Calculated properties

Task: estimate the r2SCAN+rVV10 result for the reaction [C4H7O2]* + MoCl5 → Cl* + [C4H7O2]MoCl4* at a full inhibitor layer of butanoic acid (bound by nPrCOOH → C4H7O2* + ½ H2; 5.6 per nm²) on bare TiN(100) (1.78 nm² cell) (remark: not checked against measurements; from a constrained structure, not a true saddle; the adsorbed precursor is ionized, so this holds only at about one per cell).
Answer: E$_{TS}$ − E$_{IS}$, with the adsorbed state as initial state (IS) 3.50 eV

Task: estimate the rev-vdW-DF2//r2SCAN+rVV10 result for the reaction O-H* + Mo(MeCp)(CO)2(NO) → O-Mo(CO)2(NO)* + MeCpH (Mo(MeCp)(CO)2(NO) = dicarbonyl(methylcyclopentadienyl)(nitrosyl)molybdenum) at a full inhibitor layer of acetic acid (bound by AcOH + OH* → C2H3O2* + H2O; 3.4 per nm²) on amorphous SiO2 with 4.1 OH per nm² (1.45 nm² cell) (remark: not checked against measurements; one patch of a glass that a learned potential made; the slab has a lower form).
Answer: apparent barrier (transition state vs. separated reactants) 1.92 eV, E$_{TS}$ − E$_{IS}$, with the adsorbed state as initial state (IS) 2.55 eV, TS energy on the inhibited surface relative to that on the uninhibited surface, each at its best site 1.14 eV and reaction energy to the adsorbed products, relative to the separated reactants 0.48 eV

Task: estimate the transition-state theory on r2SCAN+rVV10 result for the reaction SiH2(NEt2)2 → SiH(NEt2)2* + H* (SiH2(NEt2)2 = bis(diethylamino)silane) at a full inhibitor layer of butanethiol (bound by BuSH → C4H9S* + ½ H2; 6.1 per nm²), less one molecule per cell, on bare W(110) (1.48 nm² cell, gas at 10 Pa) (remark: not checked against measurements; from a constrained structure, not a true saddle; the inhibitors move aside, over an unknown barrier; the reference layer relaxed to a lower form; the top may be a constrained point on the way into the layer; with estimated vibrations).
Answer: Arrhenius E$_a$ of the reaction from the adsorbed state at 250 °C 3.13 eV, log10 of the attempt frequency for reaction from the adsorbed state in s⁻¹ at 250 °C 11.9, common logarithm of the forward reaction rate coefficient (per second, from the adsorbed state) at 250 °C -18.3 and base-10 logarithm of the reactive sticking coefficient, 250 °C -32.4

Q: What does transition-state theory on rev-vdW-DF2//r2SCAN+rVV10 give for the reaction Ru(dmbd)(CO)2* + H2 → Ru(dmbd)(CO)(H2)* + CO on amorphous HfO2 with 6.7 OH per nm², carrying the product of Ru(dmbd)(CO)3 → Ru(dmbd)(CO)2* + CO (1.19 nm² cell, gas at 10 Pa) (remark: not checked against measurements; one patch of a glass that a learned potential made; the ligand could probably leave far faster unaided; the precursor's own reaction is doubtful; with estimated vibrations)?
A: The log10 of the site-normalized net reaction rate in s⁻¹ at 150 °C, with competing channels neglected is -16.9, the log10 of the site-normalized net reaction rate in s⁻¹ at 250 °C, with competing channels neglected is -12.8, the log10 of the site-normalized net reaction rate in s⁻¹ at 350 °C, with competing channels neglected is -10.0 and the log10 of the site-normalized net reaction rate in s⁻¹ at 450 °C, with competing channels neglected is -8.0.

Q: What does RPBE//r2SCAN+rVV10 give for the reaction Ru(EtCp)2 → Ru(EtCp)* + EtCp* (Ru(EtCp)2 = bis(ethylcyclopentadienyl)ruthenium) on bare Ru(10$\bar{1}$0) surface (0.92 nm² cell) (remark: r2SCAN+rVV10 missed its lab check on barriers; a higher saddle may lie on the way; crowded by its periodic images; its electronic state is in doubt; r2SCAN+rVV10's magnetism here may be an artefact; the adsorbed molecule has a nearly broken bond; the saddle may be that of another motion)?
A: The E$_{TS}$ − E$_{IS}$, with the adsorbed state as initial state (IS) is 0.48 eV.

Task: estimate the transition-state theory on r2SCAN+rVV10 result for the reaction C2F3O2* + H2O → CF3COOH + OH* at a full inhibitor layer of CF3COOH (bound by CF3COOH → C2O2F3* + ½ H2; 6.1 per nm²) on bare Cu(111) surface (1.48 nm² cell, gas at 10 Pa) (remark: this method missed its lab check on layers' densities and losses).
Answer: base-10 logarithm of the reverse rate coefficient in s⁻¹ at 250 °C 10.0, Arrhenius desorption energy E$_{des}$ of the gaseous product, T = 250 °C 1.12 eV, log10 of the pre-exponential of the product desorption step in s⁻¹ at 250 °C 18.9, decadic logarithm of the rate constant for release of the gaseous product from the surface in s⁻¹ at 250 °C 8.2 and base-10 logarithm of the reactive sticking coefficient, 250 °C -4.7